* RuIrCu [P4/nmm]: PBEsol ΔEf 0.05 eV/atom
* Rb2ZnGeS4 [I-42m]: r2SCAN ΔEf -1.05 eV/atom
* KGeSb [P3m1]: RPA@r2SCAN ΔEf -0.29 eV/atom
* LaNiO3 [R-3c]: HSE06 ΔEf -2.36 eV/atom
* Hf2NbC2 [R-3m]: RPA@r2SCAN (remark: doubtful: it includes the strain energy of another functional's geometry) ΔEf -0.76 eV/atom
* Mg4BiPN6 [Cm]: LAK (remark: doubtful: it includes the strain energy of another functional's geometry) ΔEf -0.63 eV/atom
* Rb2NaLiS2 [P-4m2]: SevenNet-l3i5 (machine-learned potential) ΔEf -1.11 eV/atom
* Ag2ZnGa [Cmmm]: HSE06 (remark: doubtful: it relaxed to a cell whose proportions differ from the given one's by over 8%) ΔEf 0.00 eV/atom
* TiMoTaSe6 [P3m1]: vdW-DF3-opt2 ΔEf -0.82 eV/atom
* Au2CdSiTe4 [I-42m]: PBEsol ΔEf -0.07 eV/atom
* SrLa2TiO6 [R-3]: r2SCAN+rVV10 ΔEf -3.52 eV/atom
* ordered Sn0.5Si0.5O2 [Cmmm]: RPA@r2SCAN ΔEf -2.30 eV/atom
* InAl3As2P2 [P3m1]: HSE06 ΔEf -0.57 eV/atom
* Nb2BAs [P63/mmc]: PET-OMAD-S (machine-learned potential) ΔEf -0.74 eV/atom
* MgCd3TeS2Se [Pm]: PET-MAD-S 1.6 (machine-learned potential) ΔEf -0.91 eV/atom
* B4AsP3 [P-43m]: PBEsol ΔEf -0.32 eV/atom
* Hf2SSe2Te [P3m1]: rev-vdW-DF2 ΔEf -1.39 eV/atom
* CaLa2In [P4/mmm]: HSE06 (remark: doubtful: it includes the strain energy of another functional's geometry) ΔEf -0.24 eV/atom
* RbKSe [P4/nmm]: HSE06 ΔEf -1.15 eV/atom
* CsC8 [P6/mmm]: r2SCAN ΔEf -0.18 eV/atom [experiment: CsC8 (phase not stated): formation enthalpy -84.5 kJ/mol, or -0.0973 eV/atom (from graphite and excess metal)]
* LaPtNiSn [R3m]: LDA ΔEf -0.71 eV/atom
* Ga5PN2Sb2 [R3m]: r2SCAN+D4 ΔEf 0.02 eV/atom
* BaHfF6 [R-3m]: PET-MAD-S 1.6 (machine-learned potential) ΔEf -4.18 eV/atom
* Sb2S2Se [R3m]: HSE06+D3(BJ) ΔEf -0.30 eV/atom